Compound & Symmetry & Method & Remark & Formation energy [eV/atom] \\
\hline
Y$_6$Ga$_2$CN & P4/mmm & LDA & doubtful: it includes the strain energy of another functional's geometry & -0.84 \\